| Crystal | Space group | Functional | Volume [Å³ per atom] |
|---|---|---|---|
| Rb2IrClBr5 | I4mm | r²SCAN | 31 |